Q: What does RPBE//rev-vdW-DF2 give for the reaction Mo(CO)2* → Mo(CO)* + CO* on Mo(321) precovered with 10.8 N per nm² (1.11 nm² cell) (remark: the surface itself rearranges; the layer rearranges into a lower form than its reference; the layer has a lower arrangement that the search missed; the layer rearranges into a higher form than its reference, and a lower one may exist; the search may have missed a lower arrangement of the layer; only an estimate, as no saddle converged)?
A: The reverse activation barrier from the separately adsorbed products is 1.27 eV.